Simulation summary

We ran HSE on NbTi$_2$InB in P4/mmm and found that its enthalpy of formation is -0.38 eV per atom.
When SrMgGaAl$_2$ in Imm2 is calculated with SevenNet-l3i5 (machine-learned potential), the enthalpy of formation is -0.29 eV per atom.
When ordered SnSe$_{0.75}$S$_{0.25}$ in Cm is calculated with r2SCAN+rVV10, the enthalpy of formation is -0.49 eV per atom.
We ran r²SCAN on Sc$_2$In$_2$BN$_5$ in R3m and found that its enthalpy of formation is -0.43 eV per atom.
When LiYAuIn in F-43m is calculated with PET-OMat-S (machine-learned potential), the enthalpy of formation is -0.66 eV per atom.
We ran GGA-PBEsol on Ni2Sn in Pmmn and found that its enthalpy of formation is -0.10 eV per atom.
We ran GGA-PBEsol on ordered Sc$_{0.5}$Al$_{0.5}$N in R3m and found that its enthalpy of formation is -1.49 eV per atom.
We ran GGA-PBEsol on LiLa$_2$CuO$_2$Se$_2$ in P-4m2 and found that its enthalpy of formation is -2.27 eV per atom.
When CuZrGe in I4/mmm is calculated with PET-OMat-S (machine-learned potential), the enthalpy of formation is -0.58 eV per atom.
We ran DFT-LDA on half-Heusler YNiSb and found that its enthalpy of formation is -1.00 eV per atom.
When VPtGa in P63/mmc is calculated with MS0 (remark: not the ground state; doubtful), the enthalpy of formation is -0.59 eV per atom.
We ran GGA-PBEsol on CaHfTiPt$_2$ in I-4m2 and found that its enthalpy of formation is -0.79 eV per atom.